Simulation summary

compound & symmetry & functional & remark & energy of mixing from CsKS and TlKS in the Pnma structure [meV/atom] \\
\hline
orthorhombic CsK₂S₂Tl & #31 & HSE06 hybrid DFT & doubtful: it includes the strain energy of another functional's geometry & 7.452 \\